Formula  Space group  Case  Functional  Remark  Result
(11$\bar{2}$0)-oriented Al1 Ca1 Ga1 Ir1 surface  R3m, rhombohedral  17.1 Å film  DFT-PBEsol  -  computed band-gap energy 0.0 eV
In1 Se3 Y1  R$\bar{3}$, rhombohedral  neutral vacancy on the Se sublattice (V$_{\mathrm{Se}}$), 30-atom cell, from the pure elements  DFT (LDA)  doubtful: it includes the strain energy of another functional's geometry  energy of formation 2.3 eV
Ca1 Mg8 Y3  P3m1, trigonal  La dopant on an Y site (La$_{\mathrm{Y}}$) (next to 3 Ca, 12 Mg and 1 Y), 1 in 9  DFT-HSE06  -  ΔE$_{sub}$ -0.2 eV
(100)-oriented Pt5 Rh1 surface  Cmmm, orthorhombic  5.8 Å film  DFT-HSE06  -  computed band-gap energy 0.0 eV
Hf2NbSb  P4/mmm  Ta substituting for Nb, 12.5% Ta  r2SCAN-L  -  DOS within ~0.4 eV of E$_F$ 0.665 states/eV per atom
Co2Se2BrCl  P-1  -  rVV10  doubtful: it relaxed to a cell whose proportions differ from the given one's by over 8%  formation energy -0.5 eV atom⁻¹
N2 Pt1  -  (001) thin film, about 12 Å thick  DFT-HSE06  -  workfunction 5.1 eV
Ag2 Al1 In1 La1  P4/mmm, tetragonal  -  DFT-PBEsol  -  DOS within ~0.4 eV of E$_F$ 0.631 states/eV per atom
Co1 S4 Ti2  C2/m, monoclinic  -  DFT (LDA)  -  computed band-gap energy 0.0 eV
Al4 Co1 Cu2  C2/m, monoclinic  -  DFT-r2SCAN  -  cell volume per atom 13 Å^3/atom
Cs2TeCl4Br2  I4/mmm  (100) surface, 15.1 Å film  DFT-HSE06  -  electron affinity 3.5 eV
Ag1 Cs1 Se4  P2$_1$2$_1$2$_1$, orthorhombic  neutral vacancy on the Se sublattice (V$_{\mathrm{Se}}$) (next to 1 Ag and 1 Se), 24-atom cell  DFT-r2SCAN  -  mean radial displacement of the defect's first coordination shell (positive outward) 0.377 Å; largest displacement of a host atom 0.767 Å
Au2 Cu1 Sc3  P$\bar{3}$m1, trigonal  -  DFT-HSE06  doubtful: it includes the strain energy of another functional's geometry  formation energy -0.7 eV atom⁻¹
(100)-oriented Ag2 S1 Sn1 Te2 surface  Cmc2$_1$, orthorhombic  13.2 Å film  DFT-PBEsol  -  electron affinity 4.6 eV
2H-VSe2  P63/mmc  -  LDA (VWN)  -  total magnetic moment per atom 0.3 μB/atom
In1 N2 Y3  P6$_3$/mmc, hexagonal  neutral antisite Y on the In sublattice (Y$_{\mathrm{In}}$), 36-atom cell  DFT-HSE06  -  DOS within ~0.4 eV of E$_F$ 0.399 states/eV per atom